## ScZrSi [P4/nmm], neutral vacant Si site (VSi), 24-atom supercell, referenced to the pure elements
r2SCAN results
ΔEf: 3.3 eV

## In₅GaP₂Sb₄ [Pmm2], neutral vacant In site (VIn) (site 5 of 5), 24-atom supercell, referenced to the pure elements
r²SCAN+D3(BJ) results
ΔEf: 3.1 eV

## NbSe2I2, neutral Nb vacancy in a sheet, 30-atom cell, from the pure elements
MACE-MPA-0+D3(BJ) (machine-learned potential) results
ΔEf: 3.3 eV

## CaSn₂S₅ [Pmmn], neutral Sn self-interstitial (Snᵢ), 32-atom supercell, referenced to the pure elements
r²SCAN+D3(BJ) results
ΔEf: 0.1 eV

## ScHf3Zn8 [P3m1], neutral Hf vacancy (next to 4 Hf and 12 Zn), 36-atom cell, from the pure elements
r2SCAN results
ΔEf: 1.8 eV

## barium peroxide [Cmce], neutral vacant Ba site (VBa) (site 1 of 2), 24-atom supercell, O-rich conditions
SevenNet-0 (machine-learned potential) results
ΔEf: 0.2 eV

## Hf₂CrRh [P4/mmm], neutral vacant Cr site (VCr), 32-atom supercell, referenced to the pure elements
PET-OMat-S (machine-learned potential) results
ΔEf: 1.2 eV

## Cs2Sn2O3 [R-3m], neutral O vacancy, 28-atom cell, from the pure elements
LDA results
remark: doubtful: it includes the strain energy of another functional's geometry
ΔEf: 4.1 eV

## TaW₃S₅Se₃ [P1], neutral vacant Se site (VSe) (site 1 of 3), 24-atom supercell, referenced to the pure elements
rVV10 results
ΔEf: 3.0 eV

## Y6As3TeS2 [C2/m], neutral S vacancy, 36-atom cell, from the pure elements
SOGGA results
remark: doubtful: it includes the strain energy of another functional's geometry
ΔEf: 4.4 eV

## GaAl₃P₂As₂ [Amm2], neutral vacant Al site (VAl) (site 2 of 2), 32-atom supercell, referenced to the pure elements
PET-OMat-S (machine-learned potential) results
ΔEf: 4.4 eV

## Al₈P₆AsSb [Amm2], neutral As-on-P antisite defect (AsP) (site 3 of 3), 32-atom supercell, referenced to the pure elements
r2SCAN results
ΔEf: 0.2 eV

## Ba₃Mg₂Cu₂Sb₄ [P3̄m1], neutral vacant Ba site (VBa) (9-fold site), 44-atom supercell, referenced to the pure elements
r²SCAN+D3(BJ) results
ΔEf: 4.5 eV

## CsAgZrF₆ [P312], neutral interstitial Ar atom (Arᵢ), 27-atom supercell, referenced to the pure elements
r2SCAN results
ΔEf: 0.2 eV

## Sn₂Ge₃S₂Se₃ [Cm], neutral vacant S site (VS) (5-fold site), 50-atom supercell, referenced to the pure elements
SevenNet-l3i5 (machine-learned potential) results
remark: doubtful: it relaxed to a cell whose proportions differ from the given one's by over 8%
ΔEf: 1.6 eV

## Ta₅V₅Si₆ [Amm2], neutral interstitial N atom (Nᵢ), 32-atom supercell, referenced to the pure elements
optB88-vdW results
remark: doubtful: it includes the strain energy of another functional's geometry
ΔEf: -3.9 eV

## Mg₅Zn₂In [Fmmm], neutral Zn-on-In antisite defect (ZnIn), 32-atom supercell, referenced to the pure elements
MS1 results
remark: doubtful: it includes the strain energy of another functional's geometry
ΔEf: 0.2 eV

## NbSnS₂Se₂ [P3̄m1], neutral S-on-Se antisite defect (SSe), 24-atom supercell, referenced to the pure elements
LDA results
remark: doubtful: it includes the strain energy of another functional's geometry
ΔEf: -0.6 eV

## aluminum monoxycarbide [P4̄m2], neutral vacant C site (VC), 32-atom supercell, referenced to the pure elements
PBEsol+D3 results
remark: doubtful: it includes the strain energy of another functional's geometry
ΔEf: 2.3 eV

## AgCuAsO₄ [I4̄], neutral Cu-on-Ag antisite defect (CuAg), 28-atom supercell, referenced to the pure elements
r2SCAN results
ΔEf: 0.2 eV

## In₃Ga₄AlSb₈ [Pm], neutral In self-interstitial (Inᵢ), 32-atom supercell, referenced to the pure elements
HSE06 results
remark: doubtful: it includes the strain energy of another functional's geometry
ΔEf: 2.7 eV

## InAl₅P₅Sb [Cm], neutral vacant P site (VP) (site 3 of 5), 36-atom supercell, referenced to the pure elements
HSE06 results
remark: doubtful: it includes the strain energy of another functional's geometry
ΔEf: 4.5 eV

## LaAg₃Zn₂ [P6/mmm], neutral La self-interstitial (Laᵢ), 36-atom supercell, referenced to the pure elements
HSE06 results
remark: doubtful: it includes the strain energy of another functional's geometry
ΔEf: 2.1 eV

## NiCu₃Al₆ [P3m1], neutral vacant Al site (VAl) (site 1 of 6), 30-atom supercell, referenced to the pure elements
r²SCAN-L results
remark: doubtful: it includes the strain energy of another functional's geometry
ΔEf: 1.1 eV

## Cs₂SnCl₂I₂ [I4/mmm], neutral vacant Cl site (VCl), 35-atom supercell, referenced to the pure elements
MACE-MPA-0 (machine-learned potential) results
ΔEf: 2.5 eV

## Ba₂VS₄ [P2₁/m], neutral vacant S site (Va_{S}) (site 2 of 3), 28-atom supercell, referenced to the pure elements
PET-OMat-S (machine-learned potential) results
ΔEf: 3.3 eV

## BaCa₂Ti₂H₁₄ [I4/mmm], neutral vacant H site (VH) (4-fold site), 38-atom supercell, referenced to the pure elements
r2SCAN results
ΔEf: 0.6 eV

## In₃BiTe₄ [I4/mmm], neutral In-on-Te antisite defect (InTe) (next to 2 Bi and 4 In), 32-atom supercell, referenced to the pure elements
PBEsol results
ΔEf: 0.5 eV

## BaSrGa₄O₈ [Imm2], neutral vacant Ga site (VGa), 28-atom supercell, referenced to the pure elements
r²SCAN+D3(BJ)-ATM results
ΔEf: 9.9 eV

## K₂Pb₂Ge₂O₇ [P3̄], neutral vacant O site (VO) (4-fold site), 26-atom supercell, referenced to the pure elements
r²SCAN+D3(BJ) results
remark: doubtful: it includes the strain energy of another functional's geometry
ΔEf: 3.6 eV

## Zr₆CoSn₂ [P6̄2m], neutral vacant Zr site (VZr) (14-fold site), 27-atom supercell, referenced to the pure elements
r2SCAN results
ΔEf: 3.3 eV

## Ca₂Au₃Sn₂ [C2/m], neutral vacant Sn site (VSn) (11-fold site), 42-atom supercell, referenced to the pure elements
PET-MAD-S 1.6 (machine-learned potential) results
ΔEf: 1.9 eV